Simulation summary

At the GGA-PBE level, the (10-10) surface of Mg2Zn (P-62m) (4.6 Å film) shows an electronic DOS in a window of about ±0.2 eV centered on the Fermi energy of 0.561 states/eV per atom.